Calculated properties

1. low quartz (silica), (P_Si + B_Si) complex, total magnetic moment 0 μB for q = 0 and 1 μB for q = -1, metastable configuration at q = 0: DD-r2SCAN (remark: one charge is never the lowest (negative U); such values missed their lab check) relaxation energy (charge 0, from the geometry of charge -1) 4.00 eV, Huang Rhys factor (charge 0, from the geometry of charge -1) 90, effective phonon energy (charge 0, along the 0/-1 configuration coordinate) 42 meV, effective phonon energy (charge -1, along the 0/-1 configuration coordinate) 45 meV, emission width at 0 K (hole capture at charge -1) 0.89 eV
2. θ-alumina in C2/m, N_O, 3-fold Al-coordinated O site, mean distance 1.79 Å, total magnetic moment 1 μB for q = 0 and 0 μB for q = -1, metastable configuration for q = -1: HSE06 (remark: such values missed their lab check) relaxation energy (charge 0, from the geometry of charge -1) 1.29 eV, Huang Rhys factor (charge 0, from the geometry of charge -1) 18, effective phonon energy (charge 0, along the 0/-1 configuration coordinate) 65 meV, relaxation energy (charge -1, from the geometry of charge 0) 1.33 eV, Huang Rhys factor (charge -1, from the geometry of charge 0) 18, effective phonon energy (charge -1, along the 0/-1 configuration coordinate) 68 meV
3. monoclinic HfO2 in P21/c, Ti on Hf's site next to interstitial N, net spin 1 μB at charge 0 and 0 μB at charge -1: DD-r2SCAN (remark: one charge is never the lowest (negative U); such values missed their lab check) relaxation energy (charge 0, from the geometry of charge -1) 1.53 eV, Huang Rhys factor (charge 0, from the geometry of charge -1) 45, effective phonon energy (charge 0, along the 0/-1 configuration coordinate) 30 meV, relaxation energy (charge -1, from the geometry of charge 0) 1.60 eV, Huang Rhys factor (charge -1, from the geometry of charge 0) 41, effective phonon energy (charge -1, along the 0/-1 configuration coordinate) 35 meV
4. beta-gallium oxide in C2/m, (Va_O + Li_Ga) complex, mean bond lengths 1.91 Å to the 3 Ga neighbours of the O site and 2.00 Å to the 6 O neighbours of the Ga site, net magnetization 1 μB at charge -1 and 0 μB at charge -2, metastable configuration of charge -2: r2SCAN (remark: one charge is never the lowest (negative U); such values missed their lab check) relaxation energy (charge -1, from the geometry of charge -2) 1.65 eV, Huang Rhys factor (charge -1, from the geometry of charge -2) 60, effective phonon energy (charge -1, along the -1/-2 configuration coordinate) 24 meV, relaxation energy (charge -2, from the geometry of charge -1) 1.16 eV, Huang Rhys factor (charge -2, from the geometry of charge -1) 42, effective phonon energy (charge -2, along the -1/-2 configuration coordinate) 23 meV
5. diamond cubic silicon, (Naᵢ + Au_Si) complex, spin-polarized, total moment 1 μB at charge state +1 and 0 μB at charge state 0: r2SCAN (remark: the spin is unsure; from an extrapolated curve; such values missed their lab check) relaxation energy (charge +1, from the geometry of charge 0) 0.10 eV, Huang Rhys factor (charge +1, from the geometry of charge 0) 4.8
6. monoclinic zirconia, Fe_Zr, spin-polarized, total moment 6 μB at charge state +2 and 5 μB at charge state +1: r2SCAN (remark: the spin is unsure; one charge would lose its carrier to a band; from an extrapolated curve; such values missed their lab check) relaxation energy (charge +2, from the geometry of charge +1) 0.65 eV, Huang Rhys factor (charge +2, from the geometry of charge +1) 16
7. HZO in Pc, (Va_Zr + Va_O) complex, on the O sublattice with 2 Hf and 2 Zr neighbours, average bond length 2.19 Å, total magnetization 0 μB for q = +2 and 1 μB for q = +1, in a metastable structure at q = +1: HSE06 (remark: a lower electronic state was found; such values missed their lab check) relaxation energy (charge +2, from the geometry of charge +1) 2.53 eV
8. 4H-silicon carbide, (Va_Si + P_Si) complex, on a hexagonal Si lattice site and a quasi-cubic Si lattice site, respectively, total spin moment 1 μB in the -2 charge state and 0 μB in the -3 charge state: DD-r2SCAN (remark: such values missed their lab check) relaxation energy (charge -2, from the geometry of charge -3) 0.40 eV, Huang Rhys factor (charge -2, from the geometry of charge -3) 5.3, effective phonon energy (charge -2, along the -2/-3 configuration coordinate) 69 meV, relaxation energy (charge -3, from the geometry of charge -2) 0.43 eV, Huang Rhys factor (charge -3, from the geometry of charge -2) 5.4, effective phonon energy (charge -3, along the -2/-3 configuration coordinate) 74 meV
9. rutile tin dioxide, Oᵢ, spin-polarized, total moment 1 μB at charge state +1 and 0 μB at charge state 0: HISS (remark: such values missed their lab check) relaxation energy (charge +1, from the geometry of charge 0) 1.64 eV, Huang Rhys factor (charge +1, from the geometry of charge 0) 63, effective phonon energy (charge +1, along the +1/0 configuration coordinate) 23 meV, relaxation energy (charge 0, from the geometry of charge +1) 1.86 eV, Huang Rhys factor (charge 0, from the geometry of charge +1) 55, effective phonon energy (charge 0, along the +1/0 configuration coordinate) 31 meV
10. wurtzite gallium nitride in P6₃mc, (Nᵢ + As_N) complex, spin-polarized, total moment 0 μB at charge state +3 and 1 μB at charge state +2: DD-r2SCAN (remark: it has rearranged away from the named sites; one charge is never the lowest (negative U); from an extrapolated curve; such values missed their lab check) relaxation energy (charge +2, from the geometry of charge +3) 1.96 eV